Computed values

1. palladium monosilicide (Pnma, #62), 0.2 at.% Pd-rich: PBEsol + dilute-defect thermodynamics (remark: the same calculation in r2SCAN missed its lab check on diffusion in compounds; a lower path may exist) total effective activation energy Q_b for diffusion parallel to the b axis by the Si antisite/vacancy defect pair at 300 °C, sum of formation and migration terms 6.25 eV, Q_eff for b-axis diffusion via divacancies at 300 °C, E_f + E_m 2.55 eV
2. rhodium monosilicide (P213, #198), 0.2 at.% Rh-rich: RPBE + dilute-defect thermodynamics (remark: the same calculation in r2SCAN missed its lab check on diffusion in compounds; a lower path may exist) total effective activation energy Q for diffusion by the Si antisite/vacancy defect pair at 300 °C, sum of formation and migration terms 9.92 eV, effective activation energy for divacancy-mediated diffusion at 300 °C (formation + migration) 3.06 eV